[LDA] Ag6Al (space group I4/mmm) (remark: doubtful: it includes the strain energy of another functional's geometry): ΔHf = 0.0 eV per atom